{"compound": "lithium titanium silicate (Li2TiSiO5)", "space_group": "Pmn2_1", "method": "r²SCAN", "volume [Å³ per atom]": 10.1}
{"compound": "potassium tribromide (KBr3)", "space_group": "I4/mcm", "method": "r2SCAN+rVV10", "formation energy [eV per atom]": -0.98}
{"compound": "NbS2Br2", "space_group": "C2/m", "method": "HSE06", "theoretical band gap [eV]": 2.36}
{"compound": "Th4SbTe3", "space_group": "Pm-3m", "method": "PBEsol", "net magnetic moment [μB per atom]": 0.00}
{"compound": "cesium lithium molybdate (CsLiMoO4)", "space_group": "Cm", "method": "r2SCAN, static, by perturbation theory", "powder's static d [pm/V]": 1.30, "static d for like polarisations in the best direction [pm/V]": 1.92}
{"compound": "AgBr6Cs2P", "space_group": "Fm-3m", "method": "r2SCAN+rVV10", "density [g/cm³]": 4.75, "energy above competing phases [meV/atom]": 10, "cohesive energy [eV/atom]": 2.80}
{"compound": "F6HN", "space_group": "I-42m", "method": "the Bethe-Salpeter equation (on r2SCAN's bands)", "binding energy of the lowest singlet exciton by the Bethe-Salpeter equation [eV]": 2.326, "height of the first bright exciton above the lowest singlet [meV]": 0.000, "total oscillator strength of the first bright exciton [per nm³]": 1.72}
{"compound": "CaHRhZn", "space_group": "P-6m2", "method": "phonons alone in PBEsol, at 300 K", "mean free path of electrons at 300 K [nm]": 18.9}
{"compound": "calcium magnesium silicide (CaMgSi)", "space_group": "P4/nmm", "method": "r2SCAN with independent particles and G0W0's gap", "electronic permittivity by independent particles": 14.34, "spread of the onset of absorption between polarisations [eV]": 0.81}
{"compound": "Heusler Au2InYb", "method": "r²SCAN", "net magnetic moment [μB per atom]": 0.00}
{"compound": "ZrTiN2", "space_group": "R-3m", "method": "r²SCAN", "resistivity at 300 K [μΩ cm]": 19.8}
{"compound": "SrB2", "space_group": "P6/mmm", "method": "r²SCAN", "volume [Å³ per atom]": 14.0}
{"compound": "TlOH", "space_group": "Cmc21", "method": "r²SCAN", "mean electron effective mass [electron masses]": 0.43}
{"compound": "Tl2ThSn2Te5", "space_group": "C2/m", "method": "HSE06", "theoretical least direct gap [eV]": 0.98}
{"compound": "CaPd2Ga2", "space_group": "I4/mmm", "system": "wavelength: 633, thickness: 10", "method": "PBE, for the best-conducting or the mean polarisation", "energy of the lowest plasmon for the best-conducting or the mean polarisation [eV]": 12.45}
{"compound": "sodium tetrafluoroaluminate (NaAlF4)", "space_group": "C2", "method": "PBEsol", "formation energy [eV per atom]": -3.31}